Ba4Nb3O10 (space group I4/mmm)
functional: DFT-r2SCAN
R(450 nm): 7 %
R(550 nm): 1 %
R(633 nm): 28 %
R(650 nm): 50 %

RbAgF3 (space group I4/mcm)
functional: DFT-r2SCAN
R(450 nm): 6 %
R(550 nm): 69 %
R(633 nm): 60 %
R(650 nm): 61 %

pyrochlore Ca2Ir2O7
functional: DFT-r2SCAN
R(450 nm): 9 %
R(550 nm): 8 %
R(633 nm): 32 %
R(650 nm): 54 %

Sr3Ta4O12 (space group Im-3)
functional: DFT-r2SCAN
R(450 nm): 5 %
R(550 nm): 0.0 %
R(633 nm): 23 %
R(650 nm): 45 %